Calculations on zirconium at the calcium position (Zr(Ca)) in Ca2 Cu1 O3 (Immm) (1 in 10) with DFT-r2SCAN yield an a-axis lattice constant of 3.204 Å, a lattice parameter b of 3.724 Å, a lattice parameter c of 12.46 Å, an average distance from the dopant site to its 7 nearest neighbors of 2.227 Å and a change in cell volume per atom of -0.073 %.
With r²SCAN+SOC, we obtain for the (100) surface of Mg2LaPd2 (I4/mmm) (10.3 Å film) (remark: doubtful: it includes the strain energy of another functional's geometry) a surface energy γ of 1.03 J/m².
With rVV10, we obtain for a freestanding sheet of I6 Mg2 V1 (P-31m) (2 layers) a maximum local spin moment of 2.722 μ_B.
Calculations on a (0001) slab of Ga2 Mg1 (about 10 Å thick, with Al for the outermost Ga) with DFT-PBEsol yield a work function φ of 4.30 eV.
With optB88-vdW, we obtain for a freestanding sheet of Cd1 Pb3 S1 Se3 (Imm2) (2 layers) an average electron effective mass of 0.25 m_e.
With r²SCAN+rVV10, we obtain for a neutral indium vacancy defect (v(In)) in B1 In1 Ir3 (Pm-3m) (40-atom cell) a N(E) within ~0.4 eV of EF of 0.405 states/eV per atom.
With HSE06+D3(BJ), we obtain for iodine at the selenium position (I(Se)) in ordered MoSSe0.5Te0.5 (P-6m2) (1 in 6) (remark: doubtful: it includes the strain energy of another functional's geometry) an energy of substitution of 1.76 eV.
Calculations on the (001) Co1 Pd1 Y4 surface (C2/c) (10.2 Å film) with DFT-r2SCAN yield an average nearest-neighbor distance ⟨dNN⟩ of 2.693 Å, a film thickness measured between the outermost atomic centers of 8.845 Å and a shortest interatomic distance d_min of 2.542 Å.
With DFT-HSE06, we obtain for a neutral yttrium vacancy defect (v(Y)) (next to 6 Al and 1 Pt) in Al3 Pt1 Y4 (Pmm2) (32-atom cell, from the pure elements) (remark: doubtful: it includes the strain energy of another functional's geometry) an E_form of 2.86 eV.
Calculations on lead at the silicon position (Pb(Si)) in ordered LaRuGe0.5Si0.5 (P4mm) (1 in 4) with DFT-HSE06 (remark: doubtful: it includes the strain energy of another functional's geometry) yield an energy of substitution of 1.66 eV.
Calculations on Ti3Fe2Ga (P4/mmm) with DFT-HSE06 yield a N(E) within ~0.2 eV of EF of 0.262 states/eV per atom.
Calculations on the (110) Cu3 Ru1 Y4 surface (P4/mmm) (7.2 Å film) with DFT-r2SCAN yield an average nearest-neighbor distance ⟨dNN⟩ of 2.879 Å, a film thickness measured between the outermost atomic centers of 4.912 Å and a shortest interatomic distance d_min of 2.755 Å.